compound, space group, system, method, work function [eV]
Al2Ga5Zn4, No. 12, "(100) face, t_film = 10.4 Å", LDA, 4.21